Calculated properties

RPBE ΔSCF on r²SCAN+rVV10 geometries predicts that a surface Ru atom (bonded to H, 6 Al and 4 Ru; 0.1 Å above the adsorbate-free surface's top heavy atom; one of 2 alike) beside reacted SiH3(NiPr2) (split into C6H15NSi (on Al and Ru) and 2 × H (on Ru)) on clean (110) surface of RuAl (coverage 1.00 per nm²) (remark: its lab check passed, but had no case like this; other products may be lower) has a ΔBE(Ru 3d5/2) vs. the substrate peak of -0.01 eV.